amorphous InGaZnO4 with one O atom replaced by N, mean over 11 sites with 1 In + 1 Ga + 1 Zn around the defect's anion, Fermi level at the conduction band minimum, against ½N2 and ½O2 / HSE06 (remark: a learned potential made the glass; not checked against measurements, and a related check on crystals missed; a single hole may be bound too weakly) / formation energy at charge 0: 4.67 eV